Simulation summary

According to SevenNet-l3i5 (machine-learned potential), YTaGa (space group #129) has an E_f of -0.25 eV atom⁻¹.
According to RPA@r2SCAN, BN (space group P-6m2) has an E_f of -1.30 eV atom⁻¹. Experiment gives BN (hexagonal (graphite-like), P63/mmc) a formation enthalpy of -254 kJ/mol.
At the r2SCAN+D3(BJ) level, CsRbNa2Cd2O4 (space group #8) shows an E_f of -1.33 eV atom⁻¹.
At the DFT (r2SCAN) level, HgZn3SeS3 (space group #25) shows an E_f of -0.76 eV atom⁻¹.
According to RPA@r2SCAN, aluminum arsenate (space group #141) has an E_f of -2.08 eV atom⁻¹. In the lab, AlAsO4 (P3121) shows a formation enthalpy of -1431.1 kJ/mol (298.15 K).
According to DFT (PBEsol), NiYScSiO6 (space group #146) has an E_f of -2.74 eV atom⁻¹.
According to mBEEF, boron monosulfide (space group #164) (remark: doubtful: it includes the strain energy of another functional's geometry) has an E_f of -0.46 eV atom⁻¹.
According to PBEsol+D3(BJ), Ba2MgTe2I2 (space group #139) (remark: doubtful: it includes the strain energy of another functional's geometry) has an E_f of -1.59 eV atom⁻¹.